compound & symmetry & case & functional & remark & result \\
\hline
Ru(0001), with a full layer of H in fcc hollows & - & band of the in-plane vibration of H bonded to three Ru (the higher in wavenumber of 2 such; 6 modes per cell), 1.0 nm² cell & DFT-PBEsol & such values missed their lab check in r2SCAN+rVV10 & harmonic wavenumber (intensity-weighted mean) 948 cm-1 \\
initially bare RuAl(110), after adsorbing 12.0 I per nm² & - & 1.00 nm² cell & r²SCAN+rVV10 & a rebuilt layer, which a real surface needn't reach; r2SCAN+rVV10's magnetism here may be an artefact & mean Bader charge before the modification (lifted surface Ru bonded to 5 I of the added atoms) -1.83 e; mean Bader charge after the modification (lifted surface Ru bonded to 5 I of the added atoms) -0.22 e \\
gaseous IrCl3Br & - & name: bromotrichloroiridium & ωB97X-D3(BJ) & a ground state's spin is unsure & Hirshfeld charge on the Ir atom 0.34 e; Hirshfeld charge on each Cl atom -0.09 e; Hirshfeld charge on the Br atom -0.05 e; Hirshfeld spin population on the Ir atom 1.88; Hirshfeld spin population on each Cl atom 0.28; Hirshfeld spin population on the Br atom 0.30 \\
the gas-phase oxidative addition RhCl(CO) + NH3 → RhH(NH2)Cl(CO) & - & - & transition-state theory with Eckart tunneling on PW6B95-D3(BJ)//ωB97X-D3(BJ) & the same calculation in ωB97M-V missed its lab check on rates; needs a change of spin, so may be far slower; may be far slower at low pressure & log10 of the rate constant in cm³ molecule⁻¹ s⁻¹ (100 °C, singlet path, high-pressure limit) -18.2; log10 of the rate constant in cm³ molecule⁻¹ s⁻¹ (200 °C, singlet path, high-pressure limit) -17.1; log10 of the rate constant in cm³ molecule⁻¹ s⁻¹ (300 °C, singlet path, high-pressure limit) -16.3; log10 of the rate constant in cm³ molecule⁻¹ s⁻¹ (400 °C, singlet path, high-pressure limit) -15.7 \\
cubic diamond (C) & - & H interstitial, charge 0, D3d symmetry, atom: the defect's H, with 2 C as neighbours & DFT-r2SCAN & - & bond angle C-H-C 180 degrees \\
WSi$_{2}$ & - & step along [3-31] on the (110) surface, C11b structure, unreconstructed, one layer high, from the vicinal (3 2 -3) surface with terraces 5.7 Å wide & DFT-PBEsol & - & lowering of the step energy by relaxation (per period) 274 meV; number of missing neighbours per period (within 3.13 Å, beyond the terraces') 6; step period 7.84 Å; step height 2.27 Å \\
Σ55 (756)[11-2] symmetric tilt grain boundary in bcc Mo & - & - & LAK + Landauer transport & the same calculation in r2SCAN missed its lab check & specific resistance 0.824 fΩ m²; mean electron reflection probability 48.9 %; Landauer conductance per area 0.5932 ×10¹⁵ S/m² \\
gas-phase ligand-exchange reaction AlCl3 + Al(CH3)3 → Al(CH3)Cl2 + Al(CH3)2Cl & - & - & CCSD(T)//ωB97X-D3(BJ) & not checked against measurements & reaction enthalpy at 298 K -33.5 kJ/mol \\
isolated neutral Ru–Te atom pair & - & spin treatment: unrestricted, state: lowest found & scalar-relativistic r²SCAN & - & net number of unpaired spins (0.8 Å apart) 2; net number of unpaired spins (0.9 Å apart) 2; net number of unpaired spins (1 Å apart) 2; net number of unpaired spins (1.1 Å apart) 2; net number of unpaired spins (1.2 Å apart) 2; net number of unpaired spins (1.3 Å apart) 2 \\
amorphous In-Zn-O with In:Zn = 1:5 & - & O atom (neighbours In at 2.11 Å (which has 4 O), Zn at 2.12 Å (5 O), In at 2.16 Å (6 O), Zn at 2.19 Å (4 O); 2.54 Å from the defect) at an O vacancy (charge +1; the missing O was bonded to 3 In; nearest metals In at 1.9 Å, In at 2.2 Å, In at 2.9 Å, Zn at 3.1 Å and Zn at 3.2 Å) & DFT-r2SCAN & a learned potential made the glass; it may ionize in a larger cell; this form is never the stable one in HSE06 & net s spin on the atom (in its PAW sphere) 0.006 electrons; net p spin on the atom (in its PAW sphere) 0.058 electrons \\
SiO$_{2}$-covered 4H-SiC(11-20) & - & Si atom (bonded to 3 O at 1.58 to 1.76 Å and 1 C at 1.85 Å; 3.3 Å from the defect's centre; 0.8 Å into the amorphous SiO2 from the interface) at interstitial C (charge +2; 0.7 Å into the amorphous SiO2 from the interface) in a stack & DFT-HSE06 & one small model of the interface; atoms move off their sites & intrinsic-atomic-orbital (IAO) charge of Si (ground state) 1.63 e \\
the gas-phase ion-pair formation e⁻ + Rh(O)H → RhH⁺ + O⁻ + e⁻ & - & - & PBE0-D3(BJ)//ωB97X-D3(BJ) & not checked against measurements & thermochemical threshold energy at 0 K 10.78 eV \\
amorphous indium gallium zinc oxide with an atomic ratio of In:Ga:Zn = 4:2:3 & - & Ga atom (bonded to 5 O; 3.57 Å from the defect) at an O vacancy (charge +2; the missing O was bonded to 2 In and 1 Ga; nearest metals In at 2.3 Å, In at 2.3 Å, Ga at 2.4 Å, Zn at 2.6 Å and Zn at 3.4 Å) & DFT-r2SCAN & such values missed their lab check; a learned potential made the glass & quadrupole coupling C_Q of ⁷¹Ga 10.0 MHz; field-gradient asymmetry η 0.58 \\
α-quartz SiO2 & P3221 & Re on Si's site, net spin 1 μB at charge 0 and 2 μB at charge -1, in a metastable form at charge -1 & DFT-r2SCAN & such values missed their lab check & emission width at 0 K (hole capture at charge -1) 0.62 eV \\
gaseous Ru(OMe)3⁻ & - & anion of: trimethoxoruthenium & ωB97M-V//ωB97X-D3(BJ) & a ground state's spin is unsure & ground-state spin multiplicity 3 \\
GaN(10-10), with one F on each top Ga and one H on each top N & - & - & r²SCAN+rVV10 & a thin slab's edges, which may be those of its other face & valence band maximum relative to the vacuum level -8.06 eV; conduction band minimum relative to the vacuum level -5.12 eV \\
SiO$_{2}$/Si$_{3}$N$_{4}$ interface & - & Si atom (bonded to 3 O at 1.62 to 1.64 Å and 1 Si at 2.35 Å; 1.3 Å from the defect's centre; 4.7 Å into the amorphous SiO2 from the interface) at an O vacancy (charge 0; 4.0 Å into the amorphous SiO2 from the interface) in a stack & DFT-HSE06 & one small model of the interface & intrinsic-atomic-orbital (IAO) charge of Si (ground state) 1.42 e \\
SiH$_{3}$N(C(CH$_{3}$)(NCH(CH$_{3}$)$_{2}$))(CH(CH$_{3}$)$_{2}$)/CoSi(100) (Co/Si-terminated) & - & - & optB88-vdW//rev-vdW-DF2 & the same calculation in rev-vdW-DF2 missed its lab check; some starts fell apart, so it may be short-lived & adsorption energy (negative if bound) -2.51 eV; formation energy (against CH4(g), NH3(g), SiH4(g) and H2(g)) 3.86 eV \\
H-terminated Si(100)-(2×1), one H per dimer atom & - & etch step (*Si)SiCl3 + Cl2(g) → *SiCl + SiCl4(g) (Cl2 breaking the last Si-Si back bond; once the site has reacted with 2 HCl), surface area of 1.18 nm² per cell & RPBE//r²SCAN+rVV10 & not checked against measurements & adsorption energy before reaction (negative if bound) 0.17 eV; reaction energy (from the separated reactants to the separated products, at the best site found) -3.76 eV \\
amorphous Si$_{3}$N$_{4}$ with 4.3 NH$_{2}$ and 4.3 NH per 100 Å² of surface & - & reaction N-H* + Ru(EtCp)2 → N-Ru(EtCp)* + EtCpH (Ru(EtCp)2 = bis(ethylcyclopentadienyl)ruthenium) at a full inhibitor layer of CF3COOH (bound by CF3COOH + NH2* → C2O2F3* + NH3; 3.4 per nm²), less one molecule per cell,, A = 1.16 nm² per cell & r²SCAN+rVV10 & not checked against measurements; its edge-sharing tetrahedra may be unusually reactive; one patch of a glass that a learned potential made; the slab has a lower form & transition-state energy (relative to the separated reactants) 2.10 eV; activation barrier (from the adsorbed state) 3.01 eV; shift of the transition-state energy by the inhibitor (inhibited less uninhibited surface, each at its best site) 0.49 eV; reaction energy (from the separated reactants to the adsorbed products) 1.41 eV; reaction energy (from the separated reactants to the separated products) 2.47 eV \\
one Ni atom on free-standing monolayer 1H-WS2 with a vacancy of one W and three of its S neighbours (cut from the upper face) & - & where it lands from below & r²SCAN+rVV10 & this method missed its lab check & height above the sheet's mid-plane -0.41 Å \\
amorphous InGaZnO4 of low density (5.53 g/cm³) & - & O atom (bonded to 4 Zn at 1.96 to 2.01 Å), defect-free, quenched sample 6 & DFT-r2SCAN & such values missed their lab check; a learned potential made the glass & quadrupole coupling C_Q of ¹⁷O 1.51 MHz; field-gradient asymmetry η 0.70 \\
amorphous Ga2O3 & - & Ga atom (neighbours O at 1.85, 1.86 and 1.88 Å; H at 1.59 Å; nearest metal Ga at 3.03 Å; 1.59 Å from the defect) at an O vacancy holding one H (charge -1; as H on metal; the missing O was bonded to 3 Ga; nearest metals Ga at 1.3 Å, Ga at 1.8 Å, Ga at 2.5 Å, Ga at 3.0 Å and Ga at 3.1 Å) & DFT-r2SCAN & such values missed their lab check; a learned potential made the glass; metals trap two of the electrons, and in HSE06 such forms are almost never as stable as charge +1 & quadrupole coupling C_Q of ⁷¹Ga 21.9 MHz; field-gradient asymmetry η 0.36 \\
gas-phase dissociative electron attachment e⁻ + LaCl2(NEtMe) → LaCl2 + NEtMe⁻ & - & - & ωB97M-V//ωB97X-D3(BJ) & not checked against measurements & thermochemical threshold energy at 0 K 3.27 eV \\